## CuAl2 (space group I4/mcm), C16 structure, in tension along [100], other stresses relaxed
r²SCAN results
shortest Al-Al distance (among the unstrained crystal's neighbours, at the highest stress): 2.8 Å
longest Al-Al distance (among the unstrained crystal's neighbours, at the highest stress): 3.28 Å
shortest Cu-Al distance (among the unstrained crystal's neighbours, at the highest stress): 2.59 Å
longest Cu-Al distance (among the unstrained crystal's neighbours, at the highest stress): 2.64 Å
shortest Cu-Cu distance (among the unstrained crystal's neighbours, at the highest stress): 2.38 Å
longest Cu-Cu distance (among the unstrained crystal's neighbours, at the highest stress): 2.38 Å

## Al3Sc (space group Pm-3m), L12 structure, under a constant hydrostatic pressure of 8 GPa, in tension along [100], other stresses relaxed, stress and strain counted from the hydrostatic state
r²SCAN results
remark: past the first instability in r2SCAN
shortest Al-Al distance (among the unstrained crystal's neighbours, at the highest stress): 2.7 Å
longest Al-Al distance (among the unstrained crystal's neighbours, at the highest stress): 3.22 Å
shortest Al-Sc distance (among the unstrained crystal's neighbours, at the highest stress): 2.7 Å
longest Al-Sc distance (among the unstrained crystal's neighbours, at the highest stress): 3.22 Å